First-principles data

revPBE gives orthorhombic BaPbHfZrO6 (space group Pmmm) (remark: doubtful) a directional harmonic mean hole mass ⟨1/mh*⟩⁻¹ of 1.762 m_e.

PBE predicts that orthorhombic GeSeS (space group I212121) (remark: doubtful) has a directional harmonic mean hole mass ⟨1/mh*⟩⁻¹ of 0.496 m_e.

rev-vdW-DF2 predicts that a 2D slab of monoclinic SnGeSeTe (space group Pm) (1 layer) has a directional harmonic mean hole mass ⟨1/mh*⟩⁻¹ of 0.144 m_e.

PBE gives tetragonal Al8AsP3Sb4 (space group I-4m2) a directional harmonic mean hole mass ⟨1/mh*⟩⁻¹ of 0.219 m_e and an Al2AsSb–Al2PSb mixing energy (P-4m2 endmembers as reference) of 1.429 meV atom⁻¹.

PBEsol predicts that monoclinic InGaSc4N6 (space group Cm) has a directional harmonic mean hole mass ⟨1/mh*⟩⁻¹ of 0.397 m_e.

PBEsol gives orthorhombic Lu2ScTaO7 (space group Ama2) a directional harmonic mean hole mass ⟨1/mh*⟩⁻¹ of 1.681 m_e and a Lu3TaO7–Sc3TaO7 mixing energy (C2221 endmembers as reference) of -11.72 meV atom⁻¹.

r2SCAN predicts that Ti4PdPt3Sn3Si (space group R3m) has a directional harmonic mean hole mass ⟨1/mh*⟩⁻¹ of 0.726 m_e and a Ti4PdPt3Sn4–Ti4PdPt3Si4 mixing energy (P-43m endmembers as reference) of 15.07 meV atom⁻¹.

r2SCAN gives orthorhombic Ga4Al2P3N3 (space group C222) (remark: doubtful) a directional harmonic mean hole mass ⟨1/mh*⟩⁻¹ of 0.531 m_e.

LDA predicts that monoclinic In4Ga2Se5S (space group Cm) (remark: doubtful: the gap is so narrow that the bands may be inverted) has a directional harmonic mean hole mass ⟨1/mh*⟩⁻¹ of 0.096 m_e.

PBE+rVV10L predicts that a 2D slab of In3Al2GaSe6 has a directional harmonic mean hole mass ⟨1/mh*⟩⁻¹ of 2.866 m_e.

PBE+D3(BJ) gives monoclinic In6Se5S (space group Cm) a directional harmonic mean hole mass ⟨1/mh*⟩⁻¹ of 0.140 m_e.

AM05 predicts that cubic Cu3AgBr4 (space group P-43m) has a directional harmonic mean hole mass ⟨1/mh*⟩⁻¹ of 0.616 m_e, a shear modulus (VRH average) of 4.84 GPa, a Young's modulus (Voigt–Reuss–Hill average) of 13.99 GPa, a max. Γ phonon freq. (computed cell) of 167.5 cm-1, an AgBr–CuBr mixing energy (F-43m endmembers as reference) of 9.034 meV atom⁻¹ and a VRH Poisson's ratio of 0.445.